DFT results

O bound to the Ta vacancy in TaB2 in P6/mmm (nearest neighbors of O: 2 B) was studied in PBEsol on rescaled r2SCAN geometries (remark: not checked against measurements; the real crystal is probably full of vacancies, unlike this ideal one), where its binding energy of interstitial oxygen to the vacancy excluding ZPE (positive for attraction) equals 1.21 eV and its E_b(O–vacancy) for interstitial O (positive = bound, incl. r²SCAN ZPE) equals 1.22 eV.
Within harmonic transition-state theory on RPBE//rev-vdW-DF2, the reaction Ru(dmbd)(CO)3* → Ru(dmbd)(CO)2* + CO* on Ru(10-15) precovered with 11.8 H per nm² (1.69 nm² cell, dmbd: 2,3-dimethylbutadiene) (remark: may be too fast, as any rise to the separated fragments isn't counted) is found to have a log10(s_r) at 300 °C, with s_r the reactive sticking coefficient without blocking by the layer of -13.5.
Within r2SCAN + T-matrix and Boltzmann transport, Ge on Zr's site in monoclinic ZrO2 in P21/c (neutral, 1e20 defects/cm³, averaged over directions) (remark: this method missed its lab check; the host's anharmonic force constants fit less well than usual) is found to have a lattice thermal conductivity reduction at 300 K of 12 % and an excess thermal resistivity at 300 K of 13 m K/kW.
Within RPBE, a supported Al_2 cluster on W(110) with a half-monolayer (2×1) adlayer of O in 3-fold hollows (best structure found, including reacted configurations) (remark: the same calculation in r2SCAN+rVV10 missed its lab check; it reacts with the surface, and a lower structure may well be missing) is found to have an E_b/n relative to isolated adatoms (positive = attractive) of 0.66 eV, a formation energy per atom relative to the bulk metal of -0.18 eV and a per-atom atomization energy of the supported cluster, to free atoms and the bare surface of 3.34 eV.
Within DFT-r2SCAN, interstitial manganese diffusion in Nb in Im-3m (remark: not checked against measurements; a lower path may be missing; activation energies built on it missed their lab check) is found to have an activation energy for migration in three dimensions of 0.14 eV.
Within r2SCAN on HSE06 geometries, interstitial hydrogen complexed with a germanium atom occupying a lanthanum lattice site in hexagonal La2O3 (charge +1, spin 1/2, about Cs symmetry, nucleus: O with 1 Ge at 1.88 Å and 3 La at 2.52 to 2.60 Å, 1.88 Å from the atom with the most spin) (remark: this charge is never the stable one) is found to have an eQV_zz/h at the ¹⁷O nucleus of -4.75 MHz and a spin density integrated over the atom's Voronoi cell of 0.121 electrons.
Vacancy-mediated migration of silver in IrSi in Pnma (Ir-substitutional, in a pair with V_Ir, axes chosen so that c > a > b) was studied in PBEsol on r2SCAN geometries (remark: not checked against measurements; an upper bound; activation energies built on it missed their lab check), where its energy barrier for migration parallel to [010] equals 3.16 eV, its upper-bound migration barrier for diffusion in the (001) plane equals 3.55 eV, its upper limit on the migration energy for diffusion in all three dimensions equals 3.59 eV and its energy of the highest solute–vacancy exchange transition state above the lowest-energy solute–vacancy pair equals 2.52 eV.
the reaction SiH4* + F* → SiH3* + HF* on Ir(211) precovered with 12.8 F per nm² (1.09 nm² cell) was studied in r2SCAN+rVV10//rev-vdW-DF2 (remark: the same calculation in rev-vdW-DF2 missed its lab check on clean surfaces' barriers; the layer rearranges into a higher form than its reference, and a lower one may exist; a pose with a barely broken bond is lower; an adsorbed state may be short-lived; it may split as it lands), where its activation energy E_a (reference: reactants adsorbed separately) equals 0.06 eV.